First-principles data

Compound, System, Functional, Remark, d(Hf–O) between the attacked and leaving atoms [Å], Hf···F separation of the attacked centre and the guest molecule's F [Å], d(F_molecule–H_transferred) [Å], Separation between the departing oxygen and the hydrogen being transferred [Å]
amorphous La2Hf2O7, "reaction Hf-O + HF → Hf-F + H-O of one molecule with one Hf-O bond, at one 2.27 Å bond picked for a low transition state, with the attacked Hf bonded to 6 O, and the leaving O to 2 Hf and 2 La at angles of 90°, 97° and 171° to the bond, in the product", r²SCAN+rVV10, a learned potential made the glass; other bonds change too; the molecule falls apart with no barrier; the attacked bond doesn't fully break, 2.43, 2.36, 2.48, 0.99